Calculations on the alpha-Cu3V2O8(1-10) surface (P-1, #2) with r2SCAN+U+rVV10 yield a surface formation energy of 0.8 J/m^2. Calculations on the Ba2V2O5(101) surface (P4/mmm, #123) with r²SCAN yield an electron work function of 1.7 eV. With HSE, we obtain for Ba7SrGe8O24 (P1, #1) a theoretical SOC-corrected band gap of 5.45 eV, a D_calc of 4.93 g/cm^3 and a formation energy with respect to competing phases of 29 meV per atom. Calculations on AlN with QSGW with the vertex yield a vertex-corrected QSGW band gap of 6.62 eV and a lowest direct QP bandgap (QSGW incl. vertex correction) of 6.62 eV. Measurements on it find a band gap of 6.2 eV (wurtzite, 300 K, direct) and a band gap of 6.02 eV (wurtzite, 298 K). With r²SCAN, we obtain for NiPdTe (P4/nmm) a theoretical E_gap of 0.0 eV. With r²SCAN, we obtain for AgGa7Si8O28 (P1) an average volume per atom of 11 Å³ per atom. Calculations on PdSb2O6 (P-31m, #162) with r²SCAN yield a D_calc of 6.69 g/cm^3, a formation energy with respect to competing phases of 15 meV per atom and an E_coh of 4.13 eV per atom. With r2SCAN+rVV10, we obtain for BiCuOTe (P4/nmm) a minimum site-exchange energy of two unlike atoms of 2.92 eV.